{"compound": "amorphous InGaZnO4", "system": "Zn atom (bonded to 4 O; 3.80 Å from the defect) at an O vacancy (charge 0; the missing O was bonded to 2 Ga and 1 Zn; nearest metals Ga at 1.6 Å, Ga at 1.6 Å, Zn at 2.0 Å, Zn at 3.8 Å and In at 3.8 Å)", "method": "LAK on r²SCAN geometries", "remark": "such values missed their lab check; a learned potential made the glass", "⁶⁷Zn NMR quadrupolar coupling parameter C_Q [MHz]": -24.5}